CH3CH2CH2 on Al-terminated RuAl(100) by r²SCAN+rVV10//rev-vdW-DF2 (remark: the same calculation in rev-vdW-DF2 missed its lab check) -> formation energy (against CH4(g) and H2(g)) 1.62 eV
nitrogen substituting for oxygen in amorphous InGaZnO4, O site, original bond lengths Ga–O 1.86 Å, In–O 2.17 Å, Zn–O 2.18 and 2.19 Å, EF at the CBM, referenced to ½N2 and ½O2 by r2SCAN (remark: a learned potential made the glass; not checked against measurements, and a related check on crystals missed; a single hole may be bound too weakly; one site in one model) -> formation energy (charge 0) 4.39 eV
MoO(CH2CHCH2)/Mo(111) adsorption system by r²SCAN+rVV10//rev-vdW-DF2 (remark: the same calculation in rev-vdW-DF2 missed its lab check) -> formation energy (against Mo(s), CH4(g), H2O(g) and H2(g)) 0.05 eV
SiH3 on Si-terminated NbSi2(10-12) by RPBE//rev-vdW-DF2 (remark: the same calculation in rev-vdW-DF2 missed its lab check) -> formation energy (against SiH4(g) and H2(g)) -0.40 eV